DFT results

Calculations on elemental ruthenium in #225 (sheared along [100] on (001), cell otherwise free to relax) with DFT (r2SCAN) yield a stored elastic energy under 1.4% shear deformation of 2.1 meV/atom and a stored elastic energy under 3.5% shear deformation of 13.3 meV/atom.
Calculations on a gain peak (mostly the O-H stretch of hydrogen-bonded OH bonded to Si) in the infrared difference spectrum (after less before, reacting groups only, field normal to the surface, 20 cm-1 line width) of the step O-H* + O-Si(nPr)Cl2* → (O)2Si(nPr)Cl* + HCl (earlier: Si(nPr)Cl3 binds at O-H and loses Cl as HCl) on amorphous SiO2 surface with 4.1 OH groups per nm² (1.5 nm² supercell) with r²SCAN+rVV10 (remark: not checked against measurements; one small patch, and a learned potential made the glass; the product may have lower forms) yield a gain in integrated IR intensity per cell, taken as that of one line of matching height of 5.7 km/mol.
With DFT (r2SCAN), we obtain for ZrO2 in the polar orthorhombic Pca2_1 structure with La replacing 3.12% and Sc replacing 3.12% of the cations, charge-balanced by vacancies on 1.56% of the O sites (unstressed, disorder represented by a single Zr30LaScO63 quasirandom cell) (remark: not checked against measurements) an ε_∞ (mean) of 5.00.
With HSE06 ΔSCF on r²SCAN+rVV10 geometries, we obtain for a surface Hf atom (bonded to 5 O, and to Cl of the adsorbate; 0.9 Å below the adsorbate-free surface's top heavy atom; one of 2 alike) beside intact adsorbed SiCl4 on clean m-HfO2(001) (adsorbed at an areal density of 0.95/nm²) (remark: its lab check passed, but had no case like this; the surface is metastable, as it has a lower form; its calibration, in a metal, may not carry over; at best metastable, as a reacted form is lower; less sure for a transition metal in a compound) a BE(Hf 4f7/2) relative to E_vac of the surface prior to adsorption (single-line experimental calibration) of 22.26 eV.
Calculations on the reaction cyclo[CH2CH2CHCHCH]* → CpH* + H* on Al/Cu-terminated η2-CuAl(001) (axes b < c < a) with rev-vdW-DF2 (remark: not checked against measurements) yield a reaction energy with each species adsorbed separately of 0.17 eV.
With LAK on r²SCAN geometries, we obtain for an O atom (bonded to 2 Ga and 1 Zn; 2.52 Å from the defect) at an O vacancy (charge +2; the missing O was bonded to 1 Ga and 2 Zn; nearest metals Zn at 2.1 Å, Zn at 2.1 Å, Ga at 2.5 Å, Zn at 2.9 Å and Zn at 3.3 Å) in amorphous oxide of Ga and Zn in the atomic ratio 1:2 (remark: such values missed their lab check; a learned potential made the glass; includes a lasting rearrangement of the glass) an oxygen-17 quadrupolar coupling C_Q of 5.36 MHz.
Calculations on the band of the antisymmetric C-H stretch of CH3 bonded to N (the higher in wavenumber of 2 such; 3 modes per cell) at the reacting site after the step Ge-H* + Hf(NMe2)4 → Ge-Hf(NMe2)3* + HNMe2 on H–Ge(111) (one Ge–H bond per surface Ge) (1.2 nm² supercell) with r²SCAN+rVV10 (remark: the product may have lower forms) yield an intensity-weighted ⟨ν̃_harm⟩ of 3097 cm-1, an anharmonicity-corrected wavenumber (Morse model) of 2966 cm-1 and a harmonic band position after H → D exchange of 2291 cm-1.
With RPBE//rev-vdW-DF2, we obtain for SiH3 adsorbed on Rh(211) already carrying 3.7 Si adatoms per square nanometre (1.07 nm² surface supercell) (remark: the same calculation in rev-vdW-DF2 missed its lab check on clean surfaces; an adsorbed state may be short-lived; a bond is so stretched that an adsorbate may be little more than its pieces) an adsorption energy penalty vs. the clean surface (positive = weaker binding) of 0.14 eV.
Calculations on the transition state of the gas-phase ligand exchange Cu(dmap)2 + SiH(CH3)3 → CuH(dmap) + Si(CH3)3(OCH(CH2N(CH3)2)(CH3)) (doublet path; dmap: 1-dimethylamino-2-propoxide) with ωB97X-D3(BJ) yield an abs(ν_imag) of 90 cm-1, a Cu–Si distance for the extra bond between the two reactants of 2.77 Å, a Cu-Si MBO (additional reactant–reactant bond) of 0.29, a sum of Hirshfeld atomic charges Σq over the fragment from reactant 1 of 0.20 e and a total spin population on the atoms of the first reactant of 0.91.
Calculations on the reaction Pt(CH3)(cod)* → Pt(cod)* + CH3* on Pt(111) (cod: 1,5-cyclooctadiene) with harmonic transition-state theory on r²SCAN+rVV10//rev-vdW-DF2 (remark: the same calculation in rev-vdW-DF2 missed its lab check on barriers) yield a log10 of the forward rate constant in s⁻¹ at 200 °C of 8.4, a log10 of the forward rate constant in s⁻¹ at 300 °C of 9.3, a log10 of the forward rate constant in s⁻¹ at 400 °C of 9.9 and a log10 of the reverse rate coefficient in s⁻¹ per surface site at 300 °C, for unit coverages of the reacting species of 0.6.
Calculations on an O atom (neighbours Ga at 1.88 Å (which has 4 O), Ga at 1.89 Å (4 O), In at 2.23 Å (6 O)) in amorphous oxide of In and Ga in the atomic ratio 3:1 (sample 5, generated by quenching, no defect introduced, smeared by 1 eV, energy axis anchored to the peak position measured for ZnO) with LAK with a full core hole on r²SCAN geometries (remark: such values missed their lab check; a learned potential made the glass) yield an O K-edge absorption threshold (taken at a cross-section of 0.25 Mb) of 532.43 eV, an O K-edge XAS centroid (528–548 eV) of 538.49 eV, an O K-edge XAS peak position (1st of 2 peaks) of 534.6 eV and an energy of the 2nd of 2 maxima in the oxygen K-edge X-ray absorption spectrum of 545.5 eV.
With r²SCAN+rVV10, we obtain for initially bare diamond(100), with symmetric dimers (2×1), after adsorbing 4.0 HF per nm² (surface unit cell of 1.01 nm²) (remark: r2SCAN+rVV10's magnetism here may be an artefact) a broken back-bond count per simulation cell of 0.
With PBEsol on HSE06 geometries, we obtain for Tc on Ga's site in β-Ga2O3 (charge +2, spin 1, on the Ga site with 6 O at a mean 2.00 Å, about C1 symmetry, nucleus: Ga with 4 O at 1.81 to 1.93 Å, 3.4 Å from the atom with the most spin) (remark: the isotropic part lacks core polarization) an isotropic hyperfine parameter a(⁶⁹Ga) of 35.6 MHz and an anisotropic part (A∥ − a_iso)/2 of the ⁶⁹Ga hyperfine interaction of 2.62 MHz.
Calculations on a Ru_Ti center in rutile titanium(IV) oxide in #136 (charge -1, spin 1/2, about D2h symmetry, nucleus: O with 2 Ti at 1.86 to 1.94 Å and 1 Ru at 2.05 Å, 2.05 Å from the atom with the most spin, mean of 4 alike) with DD-PBE0 on HSE06 geometries yield an a_iso(¹⁷O) of -0.48 MHz, a uniaxial hyperfine constant b of the oxygen-17 nucleus (A∥ = a + 2b) of -2.89 MHz, an e²qQ/h for ¹⁷O of -3.48 MHz and a Voronoi spin population of the atom of 0.015 electrons.
Calculations on a Ru_Al center in Al4Sb3As in #215 (alloy with an ordered atomic arrangement) with DD-RSH-CAM yield a photoluminescence linewidth at 300 K for recombination of a valence-band hole with the defect in charge state -1 of 0.22 eV.
Calculations on the reaction of Co(CH2CHCH2)(CO)3(g) with 3 H2O2(g) to give Co(s), 3 CO2(g), 3 CO(g) and 11/2 H2(g) with ωB97M-V with measured sublimation enthalpies (remark: this method missed its lab check) yield an enthalpy of reaction at 298 K of -8.36 eV.
With RPBE ΔSCF on r²SCAN+rVV10 geometries, we obtain for a C atom (in C5H4; bonded to H and 2 C, and to 2 W of the surface; one of 2 alike) of the adsorbed product of the step C5H5* → C5H4* + H* (earlier: Cp is adsorbed alone) on clean (110) surface of tungsten (adsorbed at an areal density of 0.88/nm²) (remark: not checked against measurements; the product may have lower forms) a core-level C 1s binding-energy shift (relative to C bonded to H and 2 C in gaseous CpH, C-C 1.35 to 1.46 Å, after adding the adsorbate-free surface's work function) of -0.75 eV.
With rev-vdW-DF2, we obtain for the elementary step CCCHO* + * → CHCC* + O* on Ir(100) (remark: this method missed its lab check) an activation barrier relative to the adsorbed reactant of 0.88 eV.
With DD-r²SCAN, we obtain for the (C_i–O_i) defect complex in 4H-carborundum in #186 (net magnetization 0 μB (q = 0), 1 μB (q = -1), metastable geometry for q = 0) (remark: such values missed their lab check) a reorganization energy in charge state 0, from the optimized geometry of charge state -1 of 0.49 eV, a Huang-Rhys parameter for charge state 0, from the relaxed geometry of charge state -1 of 6.1, a ħω_eff, charge state q = 0, along the 0/-1 configuration coordinate of 75 meV, a reorganization energy in charge state -1, from the optimized geometry of charge state 0 of 0.51 eV, a Huang-Rhys parameter for charge state -1, from the relaxed geometry of charge state 0 of 6.0 and a ħω_eff, charge state q = -1, along the 0/-1 configuration coordinate of 79 meV.
Calculations on initially clean Ag(100) after adsorption of 0.8 O atoms per nm² (surface unit cell of 1.33 nm²) with rev-vdW-DF2//r²SCAN+rVV10 (remark: r2SCAN+rVV10 missed its lab check on level shifts) yield a WF of 4.68 eV and a modification-induced work function change, ΔΦ of 0.15 eV.
With hybrid DFT (HSE06), we obtain for a Sc_Si center in disilicon dinitride oxide in #36 (charge 0, spin 1/2, about C1 symmetry, nucleus: Sc with 1 O at 1.87 Å and 4 N at 1.98 to 2.86 Å, part of the defect, 2.19 Å from the atom with the most spin) (remark: transition-metal guests' couplings missed their lab check) a ⁴⁵Sc isotropic hfc constant of -22.2 MHz and an anisotropic hyperfine constant b of ⁴⁵Sc (A∥ = a + 2b) of -0.66 MHz.
With DFT (r2SCAN), we obtain for the recoil ejection of N from the surface of β-Si3N4(0001) with 6.0 Cl and 6.0 NH per nm² (kick along the outward normal to the N atom, which has 3 N-Si bonds to the surface and lies 1.73 Å below the highest atom, 1.50 nm² cell at 0 K) a mean length of its N–Si bonds with the surface prior to the kick of 1.71 Å, an initial Bader charge of the N recoil atom of -2.30 e and a mean partial charge from Bader analysis on the silicon attached to it before momentum transfer of 3.04 e.
Calculations on Cr migration by the vacancy mechanism in ScAl in Pm-3m (on Sc's site, paired with a vacancy of Sc) with optB86b-vdW on r²SCAN geometries (remark: not checked against measurements) yield a solute–vacancy binding energy (positive = attractive) of 0.09 eV.
With PBE0-D3(BJ)/SMD//B3LYP-D4 with 12 explicit outer waters, we obtain for the equilibrium [TaO(OH)4(H2O)]⁻ + C9H7NO ⇌ [TaO(C9H6NO)(OH)3]⁻ + 2 H2O in aqueous solution (ligand, in any protonation state: 8-hydroxyquinolinate) (remark: not checked against measurements, and ωB97M-V/SMD's mean absolute error on binding constants is 2.5 log units) a log_10 K (25 °C) of 10.9.
Calculations on an extra Cr atom in hydrogenated amorphous silicon carbonitride (SiCN:H) with 39% H (mean over cells' lowest sites) with HSE06 on r²SCAN geometries (remark: not checked against measurements; the glass is a bond-switching model) yield a trap level E_t − E_v (2+/+) of 1.53 eV and a trap level E_t − E_v (+/0) of 2.05 eV.
With r²SCAN + harmonic transition-state theory, we obtain for an O vacancy in the interfacial region between an amorphous Al2O3 film and the ZnO(11-20) substrate (3.8 Å into the ZnO from interface 1, total charge 0, reaction: the O vacancy + H2 → 2 H on its cations) (remark: one path at one site in one model; only H's modes are counted; no tunnelling; not checked against measurements) a H/D KIE for the forward step at 125 °C of 4.6, a H/D KIE for the forward step at 400 °C of 2.8, a H/D KIE for the reverse step at 125 °C of 2.1 and a H/D KIE for the reverse step at 400 °C of 1.7.
Calculations on an O atom (bonded to 1 In and 2 Ga; 2.03 Å from the defect) at interstitial H (charge -1; as a hydroxyl; nearest metals In at 2.6 Å, Ga at 2.8 Å, In at 2.9 Å, Ga at 3.0 Å and In at 3.1 Å) in a-In–Ga–Zn–O with cation ratio In:Ga:Zn = 2:3:1 with LAK on r²SCAN geometries (remark: such values missed their lab check; a learned potential made the glass; metals trap two of the electrons, and in HSE06 such forms are almost never as stable as charge +1; includes a lasting rearrangement of the glass) yield an oxygen-17 quadrupolar coupling C_Q of 4.28 MHz.
With r²SCAN ΔSCF on r²SCAN+rVV10 geometries, we obtain for a surface Al atom (bonded to 3 N, and to C of the adsorbate; level with the adsorbate-free surface's top heavy atom) beside intact adsorbed GaEt3 on bare AlN (10-10) substrate (adsorbed at an areal density of 1.08/nm²) (remark: its lab check passed, but had no case like this; at best metastable, as a reacted form is lower) an aluminum 2p3/2 core-electron binding energy shift (ΔCEBE) from the same level in the substrate of 0.59 eV, an initial-state component of the Al 2p3/2 binding energy shift with respect to the substrate line of 0.56 eV and a ΔBE_final(Al 2p3/2) vs. substrate peak of 0.03 eV.
Calculations on a surface Cu atom (bonded to H and 9 Cu, and to Si of the adsorbate; level with the adsorbate-free surface's top heavy atom; one of 2 alike) beside intact adsorbed SiH2(NMe2)2 on clean (111) surface of copper (adsorbed at an areal density of 1.14/nm²) with r²SCAN on r²SCAN+rVV10 geometries yield a ground-state QTAIM charge of Cu of -0.02 e and a net Bader charge of the core-ionized copper atom, core-hole charge included of 0.49 e.
With optB88-vdW on rev-vdW-DF2 geometries, we obtain for an ordered monolayer of the carboxylic acid C12H24O3 (R-COOH → RCOO* + H*, R = 11-hydroxyundecyl, H* on a surface anion) on clean monoclinic ZrO2(-111) (4.51 molecules/nm², 2 per cell) (remark: this kind of calculation missed its lab check; such changes were mostly too negative) a work function shift relative to the uncoated surface, from the vacuum potential step in the absence of band bending of -1.26 eV.
With rev-vdW-DF2//r²SCAN+rVV10, we obtain for the reaction NH3(g) → N(surface) + 3/2 H2(g) on initially clean Mo(211) after adsorption of 1.0 N atoms per nm² (surface unit cell of 0.97 nm²) (remark: r2SCAN+rVV10 missed its lab check; r2SCAN+rVV10's magnetism here may be an artefact) an average reaction energy from zero to this coverage of -0.62 eV.
Calculations on an O atom (bonded to 1 In and 2 Ga; 3.18 Å from the defect) at an O vacancy (charge 0; the missing O was bonded to 3 Ga; nearest metals Ga at 1.5 Å, Ga at 1.6 Å, Ga at 2.4 Å, In at 3.4 Å and Ga at 3.4 Å) in amorphous In-Ga oxide (In:Ga = 1:1) with HSE06 on r²SCAN geometries (remark: such values missed their lab check; a learned potential made the glass) yield an oxygen-17 quadrupolar coupling C_Q of 4.23 MHz.